DFT results

Ga4AlSb4As (space group Imm2) was studied in rMS-RPBEl, where its atomic volume equals 28.4 Å³ per atom. Within HISS, NiCd2Zn3O6 (space group R3, #146) is found to have an atomic volume of 13.0 Å³ per atom. MgSnSe2 (space group R-3m) (at 2 GPa) was studied in SevenNet-0 (machine-learned potential), where its atomic volume equals 23.5 Å³ per atom. Within PET-OMAD-S (machine-learned potential), SiN (silicon mononitride) (space group Pnnm, #58) is found to have an atomic volume of 12.5 Å³ per atom. Sr4ZnAu (space group P4/mmm, #123) was studied in PBEsol, where its atomic volume equals 36.7 Å³ per atom. MgSc4Zr (space group P4/mmm, #123) was studied in PBEsol, where its atomic volume equals 23.0 Å³ per atom. NiCu2Ag2 (space group Cm) was studied in PBEsol, where its atomic volume equals 13.3 Å³ per atom. Pd2Au2Zn (space group I4/mmm, #139) was studied in r2SCAN+SOC, where its atomic volume equals 15.5 Å³ per atom. Within r2SCAN, Ni3Ga2In (space group P4/mmm, #123) is found to have an atomic volume of 13.0 Å³ per atom. Within OFR2, Ru3Ir (space group P-6m2, #187) is found to have an atomic volume of 13.6 Å³ per atom. Within HSE06, Hg3MgSSe3 (space group Pm) is found to have an atomic volume of 27.8 Å³ per atom. Ca4PCl5 (space group C2/m, #12) (+2% uniaxial deformation along [100]) was studied in MACE-MPA-0 (machine-learned potential), where its atomic volume equals 29.2 Å³ per atom. Within PBEsol, Mg6ZnO7 (space group I4/mmm, #139) (+0.8% biaxial strain parallel to (110)) is found to have an atomic volume of 9.5 Å³ per atom. Within PET-OMAD-S (machine-learned potential), SrAuCuSi2 (space group I-4m2, #119) is found to have an atomic volume of 18.1 Å³ per atom. Pd2In3 (space group P-3m1) (-1.2% uniaxial strain along [0001]) was studied in BLYP, where its atomic volume equals 22.8 Å³ per atom. Within r2SCAN, Rb2CdF2I2 (space group I4/mmm, #139) is found to have an atomic volume of 28.8 Å³ per atom.